r2SCAN gives ordered Mg0.5Zn0.5S (space group P-4m2) a lattice thermal conductivity along a at 300 K by the Boltzmann equation in r2SCAN of 18.96 W/(m K), a lattice thermal conductivity along b at 300 K by the Boltzmann equation in r2SCAN of 18.96 W/(m K), a lattice thermal conductivity along c at 300 K by the Boltzmann equation in r2SCAN of 15.10 W/(m K), a free path beyond which half of the heat is carried at 300 K by the Boltzmann equation in r2SCAN of 99.4 nm, a mean lattice thermal conductivity with one isotope of each element at 300 K by the Boltzmann equation in r2SCAN of 18.61 W/(m K) and a share of the heat-carrying phonons' scattering that is by four-phonon collisions in r2SCAN at 300 K of 9.3 %.